crystal, case, functional, remark, energy barrier for migration along [-101] of the pair formed by Mn on a Rh site and a Rh vacancy [eV], energy barrier for migration along [1-21] of the pair formed by Mn on a Rh site and a Rh vacancy [eV], migration energy of the Mn interstitial or interstitialcy along [-101] [eV], migration energy of the Mn interstitial or interstitialcy along [1-21] [eV]
Mn diffusion along the coincident-site Rh(111)/Al2O3(0001) heterointerface (Al-terminated α-Al2O3), "matched at 3:1 surface cells, rotated by 30°, Al2O3 strained by -2.2% and -2.2%", RPBE, the same calculation in r2SCAN missed its lab check; an idealized interface; the cell's two interfaces act on each other across the thin layer, 1.49, 1.49, 1.34, 1.34